{"formula": "B5PAs4", "sg": "R3m, #160", "xc": "HSE06", "calculated energy gap [eV]": 1.80}
{"formula": "Pb2SnSi13", "sg": "P-42m, #111", "case": "under biaxial strain of +2.4% in the (001) plane, other dimensions fixed", "xc": "HSE06", "calculated minimum direct energy gap [eV]": 0.463}
{"formula": "Fe2CoNiB4", "sg": "Amm2", "case": "-0.5% biaxial strain in the (010) plane", "xc": "r2SCAN", "DOS near E_F (about ±0.2 eV) [states/eV per atom]": 0.334, "spin polarization near the Fermi level [%]": 24.62, "largest atomic spin magnetic moment [Bohr magnetons]": 1.273}
{"formula": "Ni3Fe2Co2", "sg": "Cm, #8", "xc": "SevenNet-l3i5 (machine-learned potential)", "polycrystalline shear modulus in the Voigt-Reuss-Hill approximation [GPa]": 79.33, "Young's modulus E in the Hill approximation [GPa]": 207.4, "ν_H": 0.307, "speed of sound (longitudinal, polycrystalline) [km/s]": 5.672, "shear sound speed (polycrystalline) [km/s]": 2.992, "Debye temperature (elastic) [K]": 449.7}
{"formula": "La2AsSe", "sg": "Fmmm, #69", "xc": "PBEsol", "calculated energy gap [eV]": 0.00}
{"formula": "In2GaAl2P5", "sg": "I-4m2", "xc": "PBEsol", "shear sound speed (polycrystalline) [km/s]": 3.259, "Debye temperature (elastic) [K]": 384.4}
{"formula": "V2U", "sg": "Fd-3m, #227", "xc": "HSEsol", "calculated energy gap [eV]": 0.00}
{"formula": "TiZr2SrBa2O9", "sg": "P-3m1, #164", "xc": "HSEsol", "calculated minimum direct energy gap [eV]": 4.297}
{"formula": "GeSi13", "sg": "Cm, #8", "case": "+1.6% axial strain in the [010] direction", "xc": "r2SCAN", "average volume per atom [Å³/atom]": 20.5}
{"formula": "PbBaO2", "sg": "P4/mmm, #123", "xc": "r2SCAN+rVV10", "average volume per atom [Å³/atom]": 19.2}
{"formula": "CuHg2GaSe3S", "sg": "Cm", "xc": "r2SCAN", "ρ_calc [g/cm^3]": 6.770, "mean nearest-neighbour distance [Å]": 2.421, "length of lattice vector a [Å]": 8.119, "unit cell dimension b [Å]": 8.177, "lattice constant c [Å]": 7.180, "conventional-cell β [°]": 124.2}
{"formula": "CoCuK2H6", "sg": "P-3m1, #164", "xc": "MACE-MPA-0 (machine-learned potential)", "C44 [GPa]": 6.80, "ν_H": 0.271, "speed of sound (longitudinal, polycrystalline) [km/s]": 4.546, "shear sound speed (polycrystalline) [km/s]": 2.549, "Debye temperature (elastic) [K]": 360.9}
{"formula": "Cr2SrKRbO8", "sg": "R3m, #160", "case": "under biaxial strain of +3% in the (0001) plane", "xc": "PBEsol", "electron effective mass [m0]": 2.79}
{"formula": "TiScPbBaO6", "sg": "F-43m, #216", "xc": "HSE06", "average volume per atom [Å³/atom]": 13.2}
{"formula": "SrPbCr2O8", "sg": "I-4m2", "xc": "LAK", "heat of formation [eV per atom]": -2.16}
{"formula": "Ni3PdCo3Fe7", "sg": "P4mm, #99", "xc": "HISS", "DOS near E_F (about ±0.4 eV) [states/eV per atom]": 0.276, "spin polarization near the Fermi level [%]": -25.37, "largest atomic spin magnetic moment [Bohr magnetons]": 3.442}